Simulation summary

[r2SCAN+U] LuNi₇O₁₂ in Im-3: Im ε_inter at ħω = 3 eV = 5.5, Im ε_inter at ħω = 5 eV = 5.6
[DFT-r2SCAN] MgTaPd₂ in P4/mmm: Im ε_inter at ħω = 0.5 eV = 36, Im ε_inter at ħω = 0.75 eV = 39, Im ε_inter at ħω = 1 eV = 40, Im ε_inter at ħω = 1.25 eV = 35, Im ε_inter at ħω = 1.5 eV = 25, Im ε_inter at ħω = 2 eV = 16
[r2SCAN+rVV10] Ba₃Pt₂ in R-3m: Im ε_inter at ħω = 3 eV = 6.4, Im ε_inter at ħω = 5 eV = 4.5
[DFT-r2SCAN] YPdCu₄ in F-43m: Im ε_inter at ħω = 3 eV = 10, Im ε_inter at ħω = 5 eV = 8.5
[DFT-r2SCAN] Ni₃AuBi₈ in R-3: Im ε_inter at ħω = 0.5 eV = 100, Im ε_inter at ħω = 0.75 eV = 86, Im ε_inter at ħω = 1 eV = 64, Im ε_inter at ħω = 1.25 eV = 49, Im ε_inter at ħω = 1.5 eV = 43, Im ε_inter at ħω = 2 eV = 29
[r2SCAN+rVV10] CeP (cerium monophosphide) in Fm-3m: Im ε_inter at ħω = 3 eV = 10, Im ε_inter at ħω = 5 eV = 7.2
[DFT-r2SCAN] TiIrIn in C2/m: Im ε_inter at ħω = 3 eV = 15, Im ε_inter at ħω = 5 eV = 13
[DFT-r2SCAN] BaCa₂Mg in P4mm: Im ε_inter at ħω = 0.5 eV = 87, Im ε_inter at ħω = 0.75 eV = 60, Im ε_inter at ħω = 1 eV = 23, Im ε_inter at ħω = 1.25 eV = 14, Im ε_inter at ħω = 1.5 eV = 10, Im ε_inter at ħω = 2 eV = 5.7